DFT results

With B1WC, we obtain for HfSn2S5Se (Cm) (remark: doubtful: it includes the strain energy of another functional's geometry) an energy of mixing from Hf3S5Se and Sn3S5Se in the Cm structure of 33.32 meV/atom.
With r²SCAN+D3(BJ), we obtain for Hf₂SnS₅Se (Cm) an energy of mixing from Hf3S5Se and Sn3S5Se in the Cm structure of 21.10 meV/atom.